Relaxed structures from a DFT study of one H2 molecule in amorphous HfAl2O5

They can include metastable forms, forms that only their symmetry keeps from distorting, and reference structures, such as a clean host or a free molecule. Many lattices were held, and may come from another functional. Learned potentials proposed many of the starting structures, and made any amorphous part.

A cell of the film with one added H2 (28 Al, 2 H, 14 Hf and 70 O atoms), relaxed in r2SCAN+rVV10:
114
Lattice="10.7325 -0.2375 -0.228 -0.2311 10.6139 0.0199 -0.227 0.023 10.953" pbc="T T T"
O 9.323 3.965 -0.119
O 9.446 0.043 -0.002
Hf 3.8 6.582 0.059
Al 9.054 7.237 0.067
Hf 8.848 2.046 0.393
O 4.465 4.788 0.445
O 10.501 8.459 0.399
O 5.622 9.817 0.426
Al 5.51 3.405 0.504
Al 6.236 8.203 0.732
Hf 0.431 5.365 0.764
O 1.972 6.535 0.767
Al 4.659 0.288 1.082
O 0.264 2.469 1.153
O 7.171 3.321 1.208
O 7.921 8.194 1.218
O 2.834 10.036 1.192
O 4.755 2.03 1.337
Al 8.105 4.885 1.499
O 9.529 6.054 1.453
O 4.974 7.33 1.582
Hf 9.494 9.701 1.73
O 8.572 0.989 2.136
O 0.766 0.092 2.39
Al 1.062 1.811 2.563
O 1.09 4.616 2.633
O 7.02 5.92 2.551
O 8.987 3.751 2.754
O 4.894 0.157 2.979
O 2.712 1.603 3.117
Al 7.934 2.324 3.14
Al 4.509 2.103 3.229
Al 5.324 6.588 3.231
Hf 2.436 10.072 3.168
Al 7.913 7.344 3.281
O 4.222 3.937 3.399
O 9.187 8.603 3.401
Al 2.678 4.828 3.508
Al 10.552 3.84 3.601
O 3.461 6.391 3.557
O 6.324 8.175 3.622
O 6.296 2.496 3.742
O 1.352 8.569 3.807
O 0.138 2.346 3.934
Al 5.325 9.521 4.114
O 3.746 8.854 4.362
O 8.415 1.544 4.72
O 8.694 6.611 4.743
Al 2.61 7.486 4.737
Al 5.417 4.02 4.843
Al 10.1 1.133 4.94
O 5.672 5.831 4.897
O 1.067 6.523 4.942
O 1.906 4.108 4.963
H 2.844 0.455 5.168
O 4.505 2.198 5.204
Hf -0.27 8.212 5.157
O 0.023 10.482 5.173
O 10.023 4.203 5.253
H 2.848 10.373 5.355
O 5.899 10.25 5.645
O 7.016 3.775 5.821
Hf 6.66 1.679 5.864
Al 0.736 5.293 6.139
Hf 8.468 5.206 6.173
Hf 2.898 3.048 6.345
O 3.405 6.966 6.371
O 4.431 4.361 6.49
O 1.391 8.711 6.517
O 10.533 1.542 6.606
Al 5.025 6.202 6.592
O 9.521 8.802 6.601
O 10.379 6.23 6.789
O 6.148 7.596 7.136
Al 5.719 9.266 7.118
O 2.327 1.332 7.171
Hf 0.509 10.473 7.208
O 8.072 1.134 7.41
O 1.505 4.367 7.393
O 5.612 2.143 7.558
Al 9.393 2.278 7.713
O 8.932 3.93 7.917
O 4.167 9.182 7.879
O 8.15 6.208 7.982
Hf 2.583 7.986 8.03
Al 5.09 3.796 8.234
O 5.641 5.474 8.22
Hf 9.799 7.602 8.207
O 3.346 3.155 8.591
O 1.986 10.074 8.635
O 6.245 10.115 8.62
O 10.236 9.807 8.756
Al 2.914 1.165 8.875
Al 2.237 4.541 8.949
Al 6.665 6.844 8.885
Al 5.922 1.436 9.143
O 2.982 6.11 9.054
Hf 8.285 10.413 9.136
O 0.905 7.924 9.211
O 9.865 1.831 9.342
Al 8.65 4.984 9.377
O 8.17 8.287 9.431
Al 4.708 9.428 9.641
O 4.407 0.641 9.72
O 5.668 3.133 9.78
O 9.926 6.173 9.889
O 5.515 7.728 10.001
O 7.363 1.29 10.064
O 1.758 1.188 10.245
O 3.14 8.56 10.165
O 1.144 4.104 10.252
O 7.457 5.945 10.45
Al 0.603 2.433 10.458
Hf 1.23 9.522 10.493

A cell of the film with one added H2 (28 Al, 2 H, 14 Hf and 70 O atoms), relaxed in r2SCAN+rVV10:
114
Lattice="10.7325 -0.2375 -0.228 -0.2311 10.6139 0.0199 -0.227 0.023 10.953" pbc="T T T"
O 9.328 3.956 -0.137
O 9.451 0.057 -0.01
Hf 3.791 6.577 0.064
Al 9.05 7.234 0.061
Hf 8.853 2.051 0.391
O 10.495 8.465 0.373
O 5.601 9.825 0.435
Al 5.492 3.401 0.521
O 4.465 4.794 0.477
Al 6.22 8.209 0.737
Hf 0.428 5.348 0.762
O 1.964 6.526 0.763
Al 4.643 0.283 1.118
O 0.286 2.492 1.147
O 7.163 3.331 1.206
O 7.908 8.22 1.18
O 2.812 10.041 1.208
O 4.721 2.033 1.357
O 9.53 6.052 1.432
Al 8.09 4.909 1.487
O 4.96 7.337 1.592
Hf 9.481 9.694 1.71
O 8.562 0.996 2.138
O 0.742 0.116 2.365
Al 1.063 1.826 2.566
O 1.09 4.649 2.646
O 7.014 5.95 2.557
O 8.983 3.772 2.733
O 4.877 0.156 2.983
Al 7.93 2.349 3.131
O 2.691 1.585 3.194
Al 5.303 6.595 3.244
Hf 2.377 10.075 3.172
Al 4.49 2.111 3.253
Al 7.87 7.352 3.341
O 9.217 8.528 3.342
O 4.192 3.964 3.421
Al 2.662 4.9 3.55
Al 10.543 3.854 3.589
O 3.464 6.466 3.616
O 6.29 2.512 3.733
O 6.261 8.197 3.67
O 1.322 8.521 3.733
O 0.128 2.365 3.919
Al 5.247 9.551 4.17
O 3.63 9.014 4.502
O 8.438 1.617 4.722
Al 5.412 4.022 4.849
O 8.675 6.626 4.781
Al 2.591 7.557 4.822
H 7.975 9.86 4.831
Al 10.118 1.136 4.923
O 5.682 5.828 4.902
O 1.086 6.5 4.948
O 1.897 4.108 4.97
Hf -0.245 8.161 5.108
O 0.087 10.491 5.113
O 4.523 2.199 5.205
O 10.017 4.205 5.241
H 8.213 9.582 5.477
O 5.814 10.296 5.69
O 7.01 3.783 5.824
Hf 6.675 1.688 5.867
Al 0.741 5.264 6.143
Hf 8.471 5.186 6.185
Hf 2.901 3.009 6.316
O 3.431 6.951 6.393
O 1.472 8.674 6.433
O 4.424 4.35 6.494
Al 5.045 6.195 6.597
O 9.635 8.764 6.573
O -0.159 1.75 6.823
O 10.392 6.199 6.799
O 2.407 1.244 7.082
O 6.162 7.607 7.138
Al 5.704 9.276 7.139
Hf 0.552 10.43 7.155
O 8.11 1.101 7.385
O 1.492 4.321 7.393
O 5.657 2.157 7.568
Al 9.424 2.257 7.697
O 8.938 3.907 7.909
O 4.171 9.152 7.916
O 8.15 6.191 7.985
Hf 2.594 7.962 8.031
Al 5.087 3.789 8.229
O 5.648 5.47 8.221
Hf 9.805 7.582 8.208
O 3.334 3.111 8.558
O 1.983 10.048 8.613
O 6.246 10.123 8.634
O 10.234 9.801 8.721
Al 2.92 1.14 8.829
Al 2.24 4.514 8.935
Al 6.669 6.849 8.889
O 2.985 6.085 9.057
Hf 8.293 10.418 9.128
Al 5.913 1.437 9.156
O 0.908 7.916 9.191
O 9.88 1.825 9.332
Al 8.653 4.972 9.368
O 8.167 8.28 9.406
O 4.398 0.633 9.701
Al 4.699 9.427 9.658
O 5.622 3.127 9.794
O 9.927 6.166 9.881
O 7.376 1.32 10.044
O 5.51 7.726 10.01
O 1.758 1.17 10.206
O 1.158 4.093 10.247
O 3.126 8.555 10.181
Al 0.615 2.423 10.447
O 7.458 5.937 10.453
Hf 1.224 9.525 10.478

A cell of the film with one added H2 (28 Al, 2 H, 14 Hf and 70 O atoms), relaxed in r2SCAN+rVV10:
114
Lattice="10.7325 -0.2375 -0.228 -0.2311 10.6139 0.0199 -0.227 0.023 10.953" pbc="T T T"
O 9.318 3.925 -0.179
O 9.439 0.053 0.004
Al 9.029 7.235 0.041
Hf 3.758 6.559 0.054
Hf 8.818 2.049 0.397
O 4.405 4.76 0.445
O 10.473 8.453 0.398
Al 5.45 3.378 0.498
O 5.562 9.793 0.451
Hf 0.411 5.301 0.717
O 1.929 6.506 0.748
Al 6.201 8.181 0.736
Al 4.605 0.259 1.124
O 0.247 2.481 1.136
O 7.892 8.228 1.15
O 7.116 3.353 1.169
O 2.768 10.021 1.229
O 4.696 2.011 1.353
O 9.49 6.01 1.356
Al 8.026 4.914 1.473
O 4.949 7.284 1.584
Hf 9.428 9.677 1.723
O 8.52 0.974 2.131
O 0.685 0.126 2.395
Al 1.028 1.845 2.568
O 1.114 4.572 2.597
O 7.02 5.971 2.597
O 8.941 3.736 2.709
O 4.838 0.148 2.991
H 10.022 5.878 3.047
O 2.657 1.587 3.195
Al 4.472 2.087 3.247
Al 7.925 2.3 3.158
Al 5.265 6.567 3.246
Hf 2.308 10.074 3.188
O 4.195 3.947 3.413
O 9.1 8.585 3.425
Al 2.66 4.861 3.528
Al 7.784 7.376 3.475
Al 10.505 3.886 3.567
O 3.431 6.448 3.616
O 6.282 2.485 3.735
O 6.176 8.18 3.697
O 1.266 8.499 3.743
H -0.194 6.11 3.831
O 0.089 2.383 3.922
Al 5.196 9.552 4.186
O 3.573 9.035 4.529
O 8.418 1.517 4.726
Al 2.581 7.547 4.832
Al 10.116 1.126 4.923
Al 5.402 3.99 4.85
O 5.658 5.799 4.903
O 8.589 6.679 4.902
Hf 10.442 7.975 4.933
O 1.878 4.116 4.964
O 1.115 6.543 5.083
O 0.09 10.487 5.128
O 4.502 2.17 5.198
O 9.988 4.208 5.243
O 5.886 10.236 5.68
O 6.994 3.744 5.827
Hf 6.662 1.651 5.872
Hf 8.44 5.164 6.211
Al 0.71 5.253 6.174
Hf 2.872 2.996 6.304
O 3.437 6.974 6.402
O 4.4 4.325 6.486
O 1.413 8.697 6.482
Al 5.023 6.176 6.6
O 9.552 8.818 6.587
O -0.18 1.759 6.819
O 10.35 6.185 6.829
O 2.381 1.241 7.094
O 6.138 7.577 7.155
Al 5.707 9.248 7.15
Hf 0.528 10.449 7.192
O 8.083 1.098 7.395
O 1.469 4.291 7.396
O 5.621 2.114 7.56
Al 9.398 2.249 7.696
O 8.912 3.895 7.913
O 4.159 9.159 7.913
O 8.117 6.179 7.999
Hf 2.575 7.969 8.036
Al 5.066 3.755 8.216
O 5.623 5.436 8.216
Hf 9.78 7.582 8.201
O 3.318 3.094 8.555
O 1.971 10.047 8.63
O 6.236 10.105 8.644
Al 2.909 1.135 8.842
O 10.23 9.791 8.751
Al 2.231 4.495 8.931
Al 6.633 6.82 8.89
O 2.957 6.076 9.046
Hf 8.283 10.41 9.139
Al 5.897 1.408 9.153
O 0.884 7.909 9.198
O 9.857 1.79 9.318
Al 8.625 4.965 9.365
O 8.156 8.274 9.41
O 4.383 0.616 9.715
Al 4.679 9.413 9.663
O 5.602 3.099 9.778
O 9.905 6.156 9.86
O 5.484 7.708 10.006
O 7.352 1.296 10.055
O 1.746 1.161 10.22
O 1.136 4.063 10.226
O 3.105 8.542 10.183
Al 0.583 2.397 10.441
O 7.423 5.92 10.455
Hf 1.194 9.509 10.488

A cell of the film with one added H2 (28 Al, 2 H, 14 Hf and 70 O atoms), relaxed in r2SCAN+rVV10:
114
Lattice="10.7325 -0.2375 -0.228 -0.2311 10.6139 0.0199 -0.227 0.023 10.953" pbc="T T T"
O 9.333 3.985 -0.171
O 9.512 0.094 -0.012
Hf 3.806 6.572 0.043
Al 9.1 7.262 0.049
Hf 8.882 2.084 0.404
O 4.449 4.772 0.42
O 10.522 8.483 0.382
O 5.632 9.796 0.445
Al 5.5 3.399 0.478
Hf 0.457 5.355 0.741
O 1.981 6.545 0.75
Al 6.249 8.182 0.743
Al 4.673 0.289 1.083
O 0.318 2.515 1.131
O 7.157 3.36 1.167
O 7.941 8.206 1.226
O 2.84 10.045 1.2
O 4.756 2.038 1.347
Al 8.116 4.925 1.353
O 9.57 6.064 1.416
O 4.991 7.288 1.579
Hf 9.509 9.73 1.711
O 8.555 0.969 2.117
O 0.772 0.137 2.359
Al 1.1 1.845 2.547
O 7.075 5.971 2.526
O 9.076 3.666 2.562
O 1.135 4.657 2.618
O 4.914 0.17 2.974
Al 7.96 2.315 3.119
O 2.724 1.602 3.175
Al 4.523 2.121 3.236
Al 5.337 6.58 3.248
Hf 2.409 10.094 3.164
Al 7.902 7.44 3.274
O 4.223 3.978 3.419
O 9.17 8.697 3.414
Al 2.692 4.911 3.543
O 3.501 6.475 3.631
O 6.263 8.188 3.647
O 1.335 8.554 3.732
O 6.335 2.548 3.761
Al -0.161 4.086 3.759
O 0.165 2.364 3.912
H 7.666 4.987 3.952
Al 5.28 9.557 4.161
H 7.846 4.343 4.298
O 3.653 9.04 4.509
O 8.46 1.584 4.718
O 8.695 6.721 4.751
Al 2.601 7.576 4.812
Al 10.15 1.143 4.917
Al 5.407 3.984 4.89
O 1.897 4.123 4.949
O 5.734 5.794 4.92
O 1.096 6.539 4.944
Hf -0.255 8.225 5.119
O 0.132 10.513 5.126
O 4.526 2.2 5.188
O 10.006 4.245 5.165
O 5.947 10.241 5.669
Hf 6.693 1.677 5.897
O 6.933 3.722 6.043
Hf 8.446 5.221 6.125
Al 0.726 5.29 6.11
Hf 2.881 3.013 6.303
O 3.448 6.976 6.383
O 4.397 4.35 6.49
O 1.455 8.69 6.455
Al 5.042 6.187 6.604
O 9.588 8.835 6.567
O -0.147 1.78 6.814
O 10.353 6.229 6.754
O 2.414 1.254 7.087
Al 5.747 9.266 7.141
O 6.16 7.586 7.152
Hf 0.569 10.459 7.169
O 8.111 1.149 7.412
O 1.489 4.35 7.366
O 5.555 2.038 7.569
Al 9.442 2.295 7.686
O 9.004 3.958 7.859
O 4.203 9.175 7.911
O 8.145 6.207 7.974
Hf 2.614 7.986 8.024
Al 5.103 3.747 8.19
O 5.636 5.446 8.223
Hf 9.806 7.614 8.178
O 3.33 3.118 8.552
O 2.017 10.063 8.614
O 6.28 10.117 8.646
O 10.263 9.826 8.728
Al 2.96 1.153 8.833
Al 2.249 4.532 8.908
Al 6.66 6.819 8.883
O 2.987 6.106 9.035
Hf 8.557 -0.17 9.119
Al 5.936 1.405 9.165
O 0.912 7.939 9.168
O 9.893 1.856 9.32
Al 8.694 4.996 9.324
O 8.207 8.301 9.434
Al 4.726 9.416 9.663
O 4.417 0.622 9.762
O 5.654 3.111 9.755
O 9.95 6.189 9.858
O 5.533 7.712 10.01
O 7.394 1.313 10.077
O 1.781 1.181 10.2
O 1.167 4.109 10.22
O 3.147 8.553 10.17
Al 0.638 2.435 10.428
O 7.485 5.936 10.466
Hf 1.245 9.535 10.473

A cell of the film with one added H2 (28 Al, 2 H, 14 Hf and 70 O atoms), relaxed in r2SCAN+rVV10:
114
Lattice="10.4811 0.2632 -0.0373 0.2635 10.5905 -0.1359 -0.0382 -0.1349 10.8374" pbc="T T T"
O 6.56 5.876 0.042
Hf 4.699 6.857 0.011
Hf 4.437 10.181 0.058
O 3.786 1.776 0.299
O 7.98 1.822 0.412
O 8.659 7.134 0.399
O 5.817 8.588 0.4
O 8.762 10.028 0.686
O 5.5 3.447 0.778
O 3.301 8.447 0.775
O 2.527 3.864 0.861
Al 9.639 8.488 0.92
H 1.348 10.3 0.851
Al 1.737 5.474 1.15
O 5.858 0.27 1.359
Hf 1.929 1.931 1.355
O 10.19 2.347 1.468
O 0.136 5.107 1.486
Al 7.577 6.285 1.468
H 1.152 10.357 1.576
O 7.956 4.549 1.704
Al 9.692 4.038 1.821
O 4.467 6.327 1.983
O 3.289 0.495 2.089
Al 6.305 9.156 2.068
Hf 5.1 1.906 2.221
Hf 8.451 0.85 2.302
Al 3.347 7.832 2.449
O 7.142 7.595 2.54
O 2.086 6.497 2.612
O 9.825 8.374 2.751
O 7.017 2.28 3.011
O 4.762 8.887 3.005
O 7.573 10.024 3.122
O 10.148 0.315 3.273
O 3.984 3.443 3.286
Al 4.664 5.14 3.272
O 1.632 1.997 3.402
O 2.293 9.002 3.354
O 9.379 3.669 3.503
Al 3.732 10.27 3.52
Al 7.613 3.873 3.604
O 6.331 5.11 3.795
Al 8.259 8.237 3.761
Al 0.593 8.825 3.863
O 4.974 0.769 4.021
Al 1.813 5.984 4.277
Al 2.54 3.156 4.379
O 1.218 4.356 4.425
Al 0.808 0.777 4.535
O 3.591 5.645 4.636
O 8.569 6.68 4.642
O 2.602 0.428 5.061
Al 10.042 3.877 5.124
O 0.821 7.206 5.111
O 7.836 9.13 5.263
Hf 6.421 0.294 5.388
O 8.024 4.148 5.424
O 0.493 9.798 5.382
Al 7.037 5.795 5.54
O 0.069 1.95 5.606
O 7.947 1.503 5.737
O 5.93 7.189 5.901
Al 9.695 6.682 6.048
O 3.089 3.318 6.106
Al 4.092 4.805 6.16
O 5.785 4.561 6.362
O 5.29 9.712 6.42
Al 3.604 10.356 6.359
O 10.291 5.06 6.473
O 2.908 8.754 6.547
O 5.577 1.688 6.758
Al 1.112 8.613 6.753
O 9.871 8.187 7.039
Hf 9.568 1.04 7.116
Hf 7.051 3.119 7.057
O 8.083 6.467 7.056
Hf 7.585 8.497 7.13
Hf 4.581 7.74 7.247
O 3.54 5.99 7.272
O 7.913 10.475 7.529
O 8.99 2.908 7.615
O 3.128 0.851 7.843
Al 2.541 2.825 7.773
O 0.828 10.069 7.802
O 0.927 2.086 8.056
Al 4.962 1.386 8.426
Hf 10.276 4.281 8.412
O 1.463 7.459 8.393
O 1.802 4.367 8.515
O 6.222 7.623 8.502
O 7.293 4.561 8.733
O 3.98 2.826 8.842
Al 1.592 0.52 8.925
Al 2.705 5.881 8.88
Al 10.232 7.897 8.895
O 9.774 6.156 9.019
O 6.604 2.107 9.075
O 8.495 8.542 9.11
O 3.782 7.598 9.219
O 9.244 0.878 9.258
Hf 7.739 6.483 9.305
O 5.613 10.53 9.3
Hf 7.77 10.645 9.669
O 4.16 5.061 9.844
O 2.681 9.882 9.793
Al 2.143 8.148 10.095
O 9.333 3.639 10.213
O 1.042 1.381 10.416
Al 3.943 3.42 10.548
Hf 7.158 3.524 10.497
Al 9.752 1.944 10.561
O 2.176 6.306 10.613
O 0.374 8.252 10.562

A cell of the film with one added H2 (28 Al, 2 H, 14 Hf and 70 O atoms), relaxed in r2SCAN+rVV10:
114
Lattice="10.4811 0.2632 -0.0373 0.2635 10.5905 -0.1359 -0.0382 -0.1349 10.8374" pbc="T T T"
O 6.575 5.946 0.04
Hf 4.697 6.855 0.031
Hf 4.399 10.198 0.081
O 3.846 1.796 0.25
O 7.957 1.794 0.339
O 8.743 7.152 0.412
O 5.787 8.581 0.386
O 8.713 10.032 0.64
O 5.603 3.466 0.726
O 2.9 3.962 0.806
O 3.269 8.418 0.779
Al 9.647 8.555 0.915
Al 1.882 5.37 1.152
O 5.803 0.247 1.373
Hf 1.918 2.229 1.375
O 8.165 4.596 1.444
Al 7.641 6.28 1.449
O 10.054 2.16 1.529
O 0.697 4.175 1.558
O 3.17 0.562 2.041
Al 9.653 3.856 1.997
O 4.426 6.305 2.023
Hf 5.079 1.937 2.125
Al 6.263 9.131 2.053
Hf 8.431 0.834 2.251
O 7.116 7.552 2.539
Al 3.294 7.816 2.454
H 9.989 6.042 2.556
O 1.981 6.461 2.592
O 9.789 8.424 2.746
O 7.002 2.259 2.822
O 4.704 8.91 2.971
O 7.533 9.99 3.08
H 9.54 6.006 3.158
O 10.133 0.293 3.296
O 3.942 3.413 3.266
Al 4.71 5.082 3.281
O 2.248 8.99 3.349
O 1.583 2.047 3.424
Al 3.66 10.307 3.456
O 9.225 3.574 3.645
Al 8.204 8.295 3.752
O 6.361 4.873 3.862
Al 0.54 8.913 3.85
O 4.915 0.785 3.976
Al 7.501 3.42 4.125
Al 1.792 5.994 4.301
Al 2.511 3.19 4.39
Al 0.784 0.82 4.518
O 1.16 4.376 4.472
O 3.574 5.599 4.612
O 8.538 6.775 4.695
O 2.571 0.431 5.052
O 0.815 7.228 5.143
Al 10.016 3.916 5.211
O 7.797 9.221 5.245
Hf 6.321 0.355 5.327
O 7.532 1.95 5.321
O 0.467 9.835 5.427
O 10.499 2.208 5.595
O 8.091 4.306 5.643
Al 7.044 5.82 5.563
O 5.885 7.173 5.864
O 3.066 3.318 6.11
Al 9.683 6.738 6.086
Al 4.08 4.803 6.168
O 5.767 4.561 6.424
O 5.287 9.72 6.425
Al 3.59 10.366 6.354
O 10.312 5.129 6.52
O 2.917 8.754 6.524
Al 1.134 8.592 6.747
O 5.551 1.651 6.793
Hf 7.017 3.12 7.141
O 8.065 6.584 7.09
O 9.871 8.254 7.056
Hf 7.567 8.594 7.113
Hf 9.712 0.979 7.179
O 3.49 6.006 7.238
Hf 4.569 7.736 7.241
O 8.035 10.631 7.377
O 8.986 2.834 7.573
Al 2.537 2.827 7.78
O 0.928 10.06 7.83
O 3.133 0.85 7.864
O 0.931 2.058 8.102
Al 4.949 1.365 8.441
Hf 10.247 4.278 8.416
O 1.453 7.461 8.391
O 1.787 4.351 8.531
O 6.214 7.695 8.472
O 4.02 2.855 8.777
O 7.403 4.603 8.751
Al 2.703 5.877 8.873
Al 10.229 7.932 8.897
Al 1.637 0.527 8.996
O 9.763 6.186 9.029
O 6.616 2.134 9.059
O 8.476 8.626 9.084
O 3.763 7.571 9.224
O 9.336 0.81 9.279
Hf 7.731 6.553 9.293
O 5.643 10.527 9.305
Hf 7.516 0.112 9.779
O 4.229 5.11 9.754
O 2.703 9.857 9.786
O 9.429 3.543 10.148
Al 2.137 8.143 10.099
O 1.1 1.374 10.523
Al 4.114 3.447 10.454
Hf 7.281 3.566 10.514
Al 9.794 1.878 10.589
O 2.116 6.264 10.608
O 0.378 8.309 10.559

A cell of the film with one added H2 (28 Al, 2 H, 14 Hf and 70 O atoms), relaxed in r2SCAN+rVV10:
114
Lattice="10.4811 0.2632 -0.0373 0.2635 10.5905 -0.1359 -0.0382 -0.1349 10.8374" pbc="T T T"
O 6.566 5.866 0.041
Hf 4.745 6.901 0.027
Hf 4.416 10.203 0.071
O 3.696 1.776 0.302
O 7.992 1.798 0.393
O 8.649 7.151 0.373
O 5.839 8.632 0.38
O 5.535 3.305 0.683
O 2.284 3.793 0.733
O 8.737 10.026 0.68
O 3.304 8.45 0.764
Al 9.637 8.5 0.902
Al 1.637 5.478 1.112
O 5.83 0.294 1.378
Hf 1.853 1.886 1.377
H 4.383 4.728 1.414
O 10.162 2.394 1.471
O 10.524 5.484 1.536
Al 7.59 6.295 1.465
H 3.742 4.462 1.685
O 7.94 4.549 1.705
Al 9.68 4.074 1.837
O 3.218 0.461 2.082
O 4.653 6.556 2.078
Al 6.327 9.187 2.063
Hf 8.483 0.859 2.285
Hf 5.109 1.915 2.26
O 7.183 7.631 2.519
Al 3.402 7.855 2.45
O 2.196 6.419 2.574
O 9.839 8.382 2.732
O 7.026 2.29 3
O 4.795 8.957 3.007
O 7.601 10.065 3.121
O 10.25 0.315 3.173
Al 4.671 5.225 3.295
O 1.636 2.019 3.421
O 4.019 3.443 3.381
O 2.323 8.961 3.364
O 9.384 3.672 3.516
Al 3.73 10.283 3.523
Al 7.617 3.88 3.61
O 6.342 5.123 3.801
Al 8.285 8.241 3.755
Al 0.609 8.862 3.808
O 4.964 0.792 4.031
Al 1.83 5.992 4.258
Al 2.545 3.158 4.408
O 1.231 4.367 4.43
Al 0.815 0.785 4.531
O 8.577 6.684 4.639
O 3.601 5.678 4.669
O 2.595 0.42 5.06
Al 10.057 3.879 5.133
O 0.831 7.204 5.098
O 7.825 9.126 5.244
O 0.472 9.803 5.339
Hf 6.424 0.294 5.384
O 8.031 4.154 5.425
Al 7.043 5.797 5.541
O 0.107 1.954 5.637
O 7.961 1.5 5.717
O 5.939 7.196 5.915
Al 9.711 6.684 6.035
O 3.077 3.317 6.13
Al 4.095 4.79 6.173
O 5.793 4.563 6.362
O 5.287 9.717 6.428
Al 3.599 10.352 6.361
O 10.302 5.065 6.475
O 2.909 8.746 6.535
O 5.585 1.699 6.733
Al 1.109 8.606 6.719
Hf 7.066 3.123 7.048
O 9.868 8.192 7.02
Hf 9.542 1.023 7.112
O 8.09 6.463 7.054
Hf 7.569 8.481 7.105
O 3.569 5.965 7.305
Hf 4.57 7.729 7.255
O 7.885 10.463 7.495
O 9.015 2.913 7.593
O 3.12 0.87 7.827
Al 2.54 2.807 7.791
O 0.829 10.075 7.76
O 0.943 2.085 8.211
Al 4.977 1.39 8.399
Hf 10.287 4.286 8.417
O 1.461 7.477 8.376
O 1.813 4.371 8.503
O 6.216 7.623 8.509
O 7.317 4.562 8.724
O 4.009 2.837 8.821
Al 1.583 0.473 8.945
Al 2.715 5.871 8.909
Al 10.236 7.912 8.879
O 6.635 2.107 9.028
O 9.784 6.165 9.021
O 8.492 8.549 9.087
O 9.206 0.878 9.215
O 3.779 7.537 9.228
Hf 7.748 6.486 9.297
O 5.612 10.566 9.314
Hf 7.753 10.625 9.646
O 2.764 9.827 9.699
O 4.118 5.05 9.958
Al 2.138 8.146 10.088
O 9.371 3.616 10.209
O 0.949 1.058 10.543
Al 3.9 3.367 10.522
Hf 7.18 3.503 10.471
O 0.371 8.3 10.55
Al 9.735 1.9 10.557
O 2.092 6.312 10.598

A cell of the film with one added H2 (28 Al, 2 H, 14 Hf and 70 O atoms), relaxed in r2SCAN+rVV10:
114
Lattice="10.4811 0.2632 -0.0373 0.2635 10.5905 -0.1359 -0.0382 -0.1349 10.8374" pbc="T T T"
O 6.738 5.842 0.057
Hf 4.91 6.83 0.061
Hf 4.448 10.071 0.104
O 8.624 7.366 0.202
O 7.942 1.795 0.327
O 5.88 8.611 0.38
O 3.436 2.299 0.585
O 5.615 3.356 0.682
O 8.721 10.103 0.65
O 3.335 8.34 0.758
Al 9.639 8.622 0.843
H 3.5 4.881 1.175
O 5.785 0.317 1.342
Al 1.233 5.662 1.274
O 1.213 3.849 1.407
H 3.142 4.267 1.392
Al 8.105 6.249 1.448
Hf 1.681 1.842 1.494
O 9.997 2.251 1.49
O 8.013 4.42 1.659
O 9.985 5.889 1.671
Al 9.876 4.079 1.792
O 3.238 0.419 1.974
O 4.55 6.374 2.038
Al 6.397 9.131 2.059
Hf 5.055 1.955 2.224
Hf 8.463 0.933 2.253
O 7.322 7.564 2.444
Al 3.376 7.778 2.441
O 2.035 6.487 2.664
O 9.87 8.473 2.677
O 7.017 2.295 2.989
O 4.82 8.88 2.953
O 10.35 0.398 3.141
O 7.604 10.059 3.094
O 4.068 3.519 3.34
Al 4.764 5.206 3.347
O 2.349 8.978 3.294
O 1.76 1.981 3.529
O 9.483 3.691 3.487
Al 7.7 3.888 3.533
Al 3.766 10.256 3.459
Al 0.624 9.051 3.641
Al 8.345 8.218 3.737
O 6.431 5.134 3.82
O 4.963 0.783 3.968
Al 2.613 3.225 4.408
Al 1.867 6.001 4.366
O 1.267 4.373 4.468
Al 0.903 0.789 4.604
O 8.666 6.689 4.643
O 3.651 5.677 4.693
O 2.659 0.315 5.062
Al 10.079 3.871 5.138
O 7.845 9.112 5.209
Hf 6.459 0.295 5.326
O 0.927 7.115 5.329
O 0.508 9.768 5.282
O 8.092 4.13 5.399
Al 7.101 5.786 5.53
O 8.007 1.48 5.661
O 0.133 1.943 5.664
O 5.939 7.161 5.927
O 3.135 3.307 6.14
Al 9.766 6.687 6.075
Al 4.147 4.783 6.21
O 5.844 4.551 6.37
O 5.362 9.693 6.444
Al 3.663 10.3 6.368
O 10.303 5.035 6.504
O 2.96 8.707 6.568
O 5.616 1.694 6.675
Al 1.139 8.552 6.658
Hf 7.116 3.099 7.022
O 8.104 6.489 7.035
O 9.877 8.225 7.03
Hf 9.564 0.985 7.1
Hf 7.544 8.509 7.076
Hf 4.576 7.668 7.292
O 3.579 5.919 7.358
O 7.873 10.499 7.443
O 9.049 2.868 7.609
O 0.886 10.053 7.711
O 3.165 0.848 7.814
Al 2.579 2.772 7.801
O 0.984 2.055 8.22
Al 5.024 1.355 8.341
Hf 10.319 4.264 8.418
O 1.49 7.442 8.411
O 1.847 4.32 8.54
O 6.212 7.614 8.533
O 7.396 4.548 8.703
O 4.074 2.792 8.824
Al 10.247 7.945 8.862
Al 1.596 0.442 8.954
O 6.656 2.106 8.99
Al 2.666 5.861 8.969
O 9.816 6.169 8.996
O 8.487 8.607 9.013
O 9.233 0.836 9.191
Hf 7.785 6.503 9.247
O 3.792 7.466 9.309
O 5.582 10.585 9.343
Hf 7.74 10.65 9.608
O 2.794 9.812 9.728
O 4.111 5.075 9.96
Al 2.154 8.101 10.107
O 9.459 3.606 10.249
Al 9.728 1.85 10.541
Al 4.153 3.416 10.454
Hf 7.282 3.539 10.482
O 0.397 8.384 10.525
O 0.947 1.038 10.558
O 1.899 6.212 10.658
